## WCo3 (space group Pm-3m)
r2SCAN+rVV10 results
density of states within about 0.2 eV of the Fermi level: 0.334 states/eV per atom
mean Fermi velocity: 3.355 10⁵ m/s
spin polarisation near the Fermi level: -32.68 %
shear modulus (Hill average): 167.2 GPa
Young's modulus (Hill average): 423.6 GPa
elastic constant C11: 452.6 GPa

## NbMo3 (space group P4/mmm)
PBEsol results
density of states within about 0.2 eV of the Fermi level: 0.495 states/eV per atom
mean Fermi velocity: 7.316 10⁵ m/s

## ScTaPd6 (space group P4/mmm), -3% uniaxial strain along [110]
PBE results
remark: doubtful
density of states within about 0.2 eV of the Fermi level: 0.227 states/eV per atom

## Si4GeC3 (space group P-43m)
vdW-DF-cx results
remark: doubtful
density of states within about 0.2 eV of the Fermi level: 0.110 states/eV per atom